Simulation summary

crystal, system, functional, remark, "saddle-point energy relative to the initial site, ZPE not included [eV]"
outward diffusion of O at the Si-terminated C54-TiSi2(111) surface, "axes a < b < c, the most weakly bound atom of an adsorbed layer of 4.4 O atoms/nm² (3 per cell), with the others left on the surface, from its most stable site 2.15 to 4.3 Å deep to that up to 2.15 Å deep", r2SCAN+rVV10 on rescaled rev-vdW-DF2 geometries, "not checked against measurements; the clean surface is partly reconstructed; not the effective barrier, as the route passes a lower minimum that would trap the atom", 0.54